Computed values

Formula & Theory & Remark & Adsorption energy relative to the free atom (negative = bound) [eV] \\
\hline
a single W adatom on two layers of pseudomorphic Mo on Ta(110) & GGA-PBEsol & the same calculation in r2SCAN+rVV10 missed its lab check on metal adatoms; the added element's arrangement is assumed & -7.231 \\